| formula | symmetry | system | method | remark | result |
|---|---|---|---|---|---|
| trigonal SnGe2 | No. 164 | +1% biaxial strain in the (0001) plane | HSE12 | - | D(E) averaged from about 0.2 eV below to about 0.2 eV above EF 0.025 states/eV per atom; E_strained − E_unstrained 2.379 meV atom⁻¹; avg. in-plane stress (+ = tension) 1.376 GPa |
| 1T-SiTe2 | P-3m1 | +1.2% biaxial strain in the (0001) plane | r2SCAN+rVV10 | - | V/N 28 A^3/atom |
| AlSiP | R3m | - | r²SCAN | - | V/N 20 A^3/atom |
| trigonal InGa5Sb6 | No. 156 | - | PET-OMat-S+D3(BJ) (machine-learned potential) | - | elastic stiffness c44 21.76 GPa; Voigt-Reuss-Hill Poisson ratio ν_VRH 0.280; calculated Vickers hardness (empirical relation) 3.759 GPa; polycrystalline longitudinal elastic wave velocity vl 3.839 km/s; transverse acoustic velocity vT in polycrystalline form 2.121 km/s; elastic-constant Debye temperature TD 226.8 K |
| monoclinic AlGaSSe2 | No. 9 | - | PBEsol | - | V/N 27 A^3/atom |
| CsRbIn2O4 | I-4 | - | r2SCAN+D4 | - | calculated bandgap energy 2.4 eV |
| cubic ZrRuSe | No. 216 | on the lattice of ZrRuTe | PBEsol | - | D(E) averaged from about 0.2 eV below to about 0.2 eV above EF 0.264 states/eV per atom; mean magnitude of the group velocity on the Fermi surface 2.525 10⁵ m/s |
| MgZn2O3 | P-4m2 | - | PBEsol | without LO-TO splitting | highest Γ-point phonon frequency 616 1/cm |
| monoclinic ZrSnTaSe4Te2 | No. 8 | - | r²SCAN | - | ΔEf -0.8 eV atom⁻¹ |
| triclinic MgIn2SeS3 | No. 1 | +3.6% uniaxial strain along [100] | SevenNet-0 (machine-learned potential) | - | V/N 27 A^3/atom |
| Mg2YAs2 | P-3m1 | - | AM05 | - | D(E) averaged from about 0.2 eV below to about 0.2 eV above EF 0.336 states/eV per atom |
| rhombohedral InScO3 | No. 161 | - | HSE06 | - | calculated bandgap energy 4.4 eV |